First-principles data

r2SCAN+rVV10 predicts that a free-standing (100) slab of antipolar orthorhombic (Pbca) ZrO₂ with 6 cation layers (indexed on a 10.1 × 5.3 × 5.1 Å cell, bare) (remark: not checked against measurements; the k-mesh can miss a band edge) has a χ (bulk CBM, two-surface average) of 3.42 eV.
HSE06 on r2SCAN+rVV10 geometries gives an unsupported 6-cation-layer HfO₂ (001) slab cleaved from the tetragonal P42/nmc phase (indexed on a 3.6 × 3.6 × 5.2 Å cell, 2×1 cell, bare) (remark: not checked against measurements; it may have no barrier to the lower form; only metastable; the k-mesh can miss a band edge) a χ (bulk CBM, two-surface average) of 2.79 eV.
one-shot HSE06 on r2SCAN+rVV10 orbitals and geometries gives a free-standing (001) film of 2 cation layers cut from polar orthorhombic (Pca21) Hf0.5Zr0.5O2 (polar axis c, Hf and Zr in alternate planes, with 2 H2O taken up on each face per 26 Å² cell) (remark: not checked against measurements; it may have no barrier to the lower form; sensitive to the arrangement of H; only metastable; the k-mesh can miss a band edge) an electron affinity of the P+ face measured from the bulk EC of 0.52 eV and an electron affinity from the bulk CBM at the negative polar surface of 0.85 eV.